DFT results

According to PBEsol+DMFT, Ta2Mn3Al in Cmmm has a largest long-lived d-shell local moment in the paramagnetic state of 0.638 Bohr magnetons, a largest instantaneous d-shell moment m_inst of 1.939 Bohr magnetons and a quasiparticle mass enhancement 1/Z of 1.610.
According to HSEsol, MnAgIn2Te4 in I-42m has a calculated band-gap energy of 0.00 eV.
At the r2SCAN level, lanthanum manganite (LaMnO3) in Imma shows a mass density of 6.704 g/cc, a mean nearest-neighbour distance of 2.071 Å, an a-axis lattice constant of 5.504 Å, a lattice parameter b of 7.808 Å, a cell parameter along the c axis of 5.576 Å and an average Mn-site bond length (6 nearest neighbors) of 1.989 Å. Measurements on LaMnO3 (Pnma) find a density of 6.84 g/cm³.
According to HSE06, Y2Ni4AlSi3 in P-4m2 (ε_biax = +1.6% in the (001) plane) (remark: doubtful) has a mean density of states in a window of roughly ±0.2 eV centred on EF of 0.388 states/eV per atom.
According to r2SCAN, Li8TeSe3O16 in P2 has a CBM effective mass of 0.83 m0.
According to r2SCAN+D3(BJ), MoW3S7Te in P3m1 has an orientationally averaged effective hole mass (harmonic average) of 1.173 m0.
According to HSE12s, LiBi2NbO6 in R3 (R3 order with 71% unlike pairs) (remark: doubtful: a label or description may not fit the structure that was computed) has a median optical excitation energy of 7.275 eV.
At the HISS level, Ti3NbC3 in Cmcm shows a mean density of states in a window of roughly ±0.4 eV centred on EF of 0.274 states/eV per atom.
At the r2SCAN+D3(BJ) level, HfV2SSe5 in P3m1 shows a mean density of states in a window of roughly ±0.2 eV centred on EF of 0.435 states/eV per atom, a degree of spin polarisation around EF of 78.66 % and a largest local spin magnetic moment μ_spin of 1.414 Bohr magnetons.
According to HSE06, Y2ZrCu6 in P6/mmm has a mean density of states in a window of roughly ±0.2 eV centred on EF of 0.585 states/eV per atom.
At the r2SCAN level, rock-salt tantalum monocarbide (ε_biax = -0.8% in the (001) plane) shows a mass density of 14.57 g/cc, a mean nearest-neighbour distance of 2.216 Å, a minimum distance from C to its nearest neighbors of 2.216 Å, a distance from C to its farthest first-shell neighbor of 2.239 Å and a lattice strain perpendicular to the (001) planes of 0.232 %. When unstrained TaC (NaCl type, Fm-3m) is measured, the density is 14.5 g/cm³ (X-ray density).
According to PBEsol+U, Na3Mn2BiO6 in C2/m has a largest local spin magnetic moment μ_spin of 3.699 Bohr magnetons.
At the HSE06 level, CrPt9Ag2 in P4/mmm shows a mean density of states in a window of roughly ±0.4 eV centred on EF of 0.609 states/eV per atom, a degree of spin polarisation around EF of 6.59 % and a largest local spin magnetic moment μ_spin of 3.208 Bohr magnetons.
At the HSE06+D3 level, C2N4O4S3 in C2/c (ε_biax = -2% in the (001) plane) shows a calculated band-gap energy of 2.74 eV.
At the PBEsol level, zinc-blende ZnTe (shear strain of +1.2% between the [110] and [001] directions) shows an orientationally averaged effective hole mass (harmonic average) of 0.184 m0, an E_strained − E_unstrained of 0.396 meV atom⁻¹ and a shearing stress (τ) of 0.387 GPa. In the lab, unstrained ZnTe (zincblende, F-43m) shows a hole mass of 0.6 m_e.
According to HSE06, Hf3Ta5N8 in Amm2 has a formation energy of -1.36 eV atom⁻¹.